Calculated properties

With HSE, we obtain for HfNb3V2N6 in P3m1, #156 a N(E) within ~0.4 eV of EF of 0.197 states/eV per atom. With r²SCAN, we obtain for Ti2NbMo3N6 in R3, #146 a N(E) within ~0.4 eV of EF of 0.344 states/eV per atom. Calculations on YAu4Ag2 in I4/mmm, #139 with vdW-DF yield a N(E) within ~0.4 eV of EF of 0.450 states/eV per atom. Calculations on a W-on-Bi substitution (W_{Bi}) in La8Bi3Te4Se in R-3m, #166 (1-in-6 replacement) with r²SCAN yield a N(E) within ~0.4 eV of EF of 0.510 states/eV per atom. With rSCAN, we obtain for LaY2Ag3 in P4/mmm, #123 a N(E) within ~0.4 eV of EF of 0.814 states/eV per atom. With GGA-PBEsol, we obtain for a neutral vacancy on the Ni sublattice (V_{Ni}) (next to 4 Fe and 8 Ni) in FeNi6Ge in P4/mmm, #123 (supercell of 32 atoms) a N(E) within ~0.4 eV of EF of 0.840 states/eV per atom, a spin polarization P close to the Fermi level of -27.49 %, a net spin magnetization integrated over the cell of 20.49 μ_B and a maximum spin magnetic moment on a single atom of 2.915 μ_B. Calculations on a Ge-on-Si substitution (Ge_{Si}) (site 7 of 10) in Sn2Si5 in P1, #1 (1-in-20 replacement) with SCAN yield a N(E) within ~0.4 eV of EF of 0.086 states/eV per atom. Calculations on a Si-on-C substitution (Si_{C}) (next to 5 Hf and 1 Mo) in Hf3MoC4 in P-1, #2 (1-in-16 replacement) with r2SCAN+SOC yield a N(E) within ~0.4 eV of EF of 0.328 states/eV per atom. With r2SCAN+rVV10, we obtain for a neutral H interstitial (H_{i}) in WCo3Ni4 in I4/mmm, #139 (supercell of 32 atoms) a N(E) within ~0.4 eV of EF of 0.782 states/eV per atom, a spin polarization P close to the Fermi level of -42.34 %, a net spin magnetization integrated over the cell of 24.84 μ_B and a maximum spin magnetic moment on a single atom of 2.088 μ_B. With rev-vdW-DF2, we obtain for L12 TiAl3 a N(E) within ~0.4 eV of EF of 0.553 states/eV per atom. With TM, we obtain for a neutral vacancy on the In sublattice (V_{In}) in Mg3Ir2RhIn3 in P-62m, #189 (supercell of 27 atoms) a N(E) within ~0.4 eV of EF of 0.438 states/eV per atom. With rMS-RPBEl, we obtain for an Al-on-Pd substitution (Al_{Pd}) in pyrite-type PdF2 (1-in-8 replacement) a N(E) within ~0.4 eV of EF of 0.725 states/eV per atom. With r²SCAN, we obtain for ordered Ga0.75Al0.25P0.5Sb0.5 in R3m, #160 a N(E) within ~0.4 eV of EF of 0.039 states/eV per atom. With r²SCAN, we obtain for Nb2CrPt9 in P4/mmm, #123 a N(E) within ~0.4 eV of EF of 0.508 states/eV per atom, a spin polarization P close to the Fermi level of 31.56 % and a maximum spin magnetic moment on a single atom of 3.666 μ_B. With r2SCAN+SOC, we obtain for a Zn-on-Pd substitution (Zn_{Pd}) (14-fold site) in Pd5AuIn3 in P6_3/mcm, #193 (1-in-20 replacement) a N(E) within ~0.4 eV of EF of 0.343 states/eV per atom. With GGA-PBEsol, we obtain for Pb2HfNbO6 in I4mm, #107 a N(E) within ~0.4 eV of EF of 0.383 states/eV per atom.